Cs4GaPCl12 in R-3m, no. 166 was studied in GGA-PBE (remark: doubtful: it includes the strain energy of another functional's geometry), where its enthalpy of formation equals -1.38 eV atom⁻¹.
Ti4GeSi7 in C2, no. 5 (+1.2% [001] uniaxial strain) was studied in GGA-PBEsol, where its near-Fermi-level density of states (DOS, window half-width ≈ 0.4 eV) equals 0.378 states/eV per atom.
GaB3N2Sb2 in P3m1 was studied in LDA, where its mean atomic volume equals 12.3 Å³/atom.
Cd2BeSeTe2 in P3m1, no. 156 was studied in revPBE+D3(BJ), where its calculated energy gap equals 0.76 eV.
Within GGA-PBE, FeMnPdNi in Pmmm, no. 47 (+1% [010] uniaxial strain) is found to have an a-axis length of 3.632 angstrom, a b lattice parameter of 3.825 angstrom, a lattice constant c of 3.793 angstrom, a ρ of 8.693 g/cm3, an average nearest-neighbour interatomic distance of 2.626 angstrom and a shortest Mn–neighbor distance in the first coordination shell of 2.626 angstrom.
Within MACE-MPA-0 (machine-learned potential), InAl4Sb5 in R3m, no. 160 is found to have a C44 of 19.85 GPa, an isotropic Poisson ratio (VRH) of 0.298, a Vickers hardness (empirical model) of 3.442 GPa, a speed of sound (longitudinal, polycrystalline) of 4.223 km/s, a transverse wave speed cT in a polycrystalline solid of 2.264 km/s and a θD^el of 239.5 K.
Within LDA, Ga2TeSe in P63mc, no. 186 ((0001) in-plane biaxial strain of -1.5%) is found to have a mean atomic volume of 25.7 Å³/atom.
TaMoRu2Co2 in Imm2, no. 44 was studied in PET-OMat-S (machine-learned potential) (remark: without LO-TO splitting), where its ω_max(Γ) equals 346 cm⁻¹.